Simulation summary

pyrite-type CdS2 by hybrid DFT (HSE06) => average volume per atom 21.4 A^3/atom